Simulation summary

According to HSE06+BSE, tetragonal NaK2SbO4 in I-4 has an Eb (lowest direct exciton) of 1.658 eV, an optical gap (lowest bright exciton) of 3.428 eV and a real part of the complex refractive index at 589 nm with excitonic effects of 1.828.
According to HSE06+BSE, cubic LiAsF6 in Fm-3m (in the LiPF6 lattice) has an Eb (lowest direct exciton) of 3.604 eV, an optical gap (lowest bright exciton) of 6.040 eV and a real part of the complex refractive index at 589 nm with excitonic effects of 1.441.
At the HSE06+BSE level, rhombohedral Al2LuYO6 in R-3 (in the YScAl2O6 lattice) (remark: doubtful) shows an Eb (lowest direct exciton) of 0.861 eV, an optical gap (lowest bright exciton) of 5.774 eV and a real part of the complex refractive index at 589 nm with excitonic effects of 1.920.
At the HSE06+BSE level, MgLa2ZrO6 in R-3 (on the lattice of MgLa2TiO6) (remark: doubtful) shows an Eb (lowest direct exciton) of 0.659 eV, an optical gap (lowest bright exciton) of 5.702 eV and a real part of the complex refractive index at 589 nm with excitonic effects of 2.176.